Calculated properties

1. RuGe₄ (P3₁21): PBEsol+DMFT long-time d-shell moment in the paramagnet (maximum over sites) 0.091 μB, largest instantaneous d-shell magnetic moment 1.429 μB, ratio of the quasiparticle effective mass to the band mass 1.035
2. MnFe₅Pd₂ (Pmmm): PBEsol+DMFT long-time d-shell moment in the paramagnet (maximum over sites) 3.747 μB, largest instantaneous d-shell magnetic moment 3.866 μB
3. MnAu₂ (I4/mmm): PBEsol+DMFT long-time d-shell moment in the paramagnet (maximum over sites) 3.828 μB, largest instantaneous d-shell magnetic moment 3.925 μB
4. ordered MoVS₀.₅Te₃.₅ (P3m1), ε_[0001] = -0.5%, uniaxial: PBEsol+DMFT long-time d-shell moment in the paramagnet (maximum over sites) 0.739 μB, largest instantaneous d-shell magnetic moment 2.002 μB, ratio of the quasiparticle effective mass to the band mass 1.629
5. Cr2NiCu (P4/mmm): PBEsol+DMFT long-time d-shell moment in the paramagnet (maximum over sites) 0.643 μB, largest instantaneous d-shell magnetic moment 2.166 μB, ratio of the quasiparticle effective mass to the band mass 1.617
6. Nb₄W₂CoNi (R3̄m): PBEsol+DMFT long-time d-shell moment in the paramagnet (maximum over sites) 0.662 μB, largest instantaneous d-shell magnetic moment 1.735 μB, ratio of the quasiparticle effective mass to the band mass 1.532
7. Ir₃Co₄ (R3m), ε_[11̄00] = +1%, uniaxial: PBEsol+DMFT long-time d-shell moment in the paramagnet (maximum over sites) 0.919 μB, largest instantaneous d-shell magnetic moment 1.666 μB, ratio of the quasiparticle effective mass to the band mass 2.012
8. Zr₂TiPtS₈ (P2/m): PBEsol+DMFT long-time d-shell moment in the paramagnet (maximum over sites) 0.042 μB, largest instantaneous d-shell magnetic moment 1.395 μB
9. TiWMoSe₆ (P3m1): PBEsol+DMFT long-time d-shell moment in the paramagnet (maximum over sites) 0.037 μB, largest instantaneous d-shell magnetic moment 1.765 μB
10. CoPd (P4/nmm): PBEsol+DMFT long-time d-shell moment in the paramagnet (maximum over sites) 1.388 μB, largest instantaneous d-shell magnetic moment 1.823 μB, ratio of the quasiparticle effective mass to the band mass 3.489
11. V₂FePd₅ (P4̄m2): PBEsol+DMFT long-time d-shell moment in the paramagnet (maximum over sites) 2.024 μB, largest instantaneous d-shell magnetic moment 2.486 μB
12. Co2Ru2GeSi (P4mm): PBEsol+DMFT long-time d-shell moment in the paramagnet (maximum over sites) 0.473 μB, largest instantaneous d-shell magnetic moment 1.520 μB, ratio of the quasiparticle effective mass to the band mass 1.537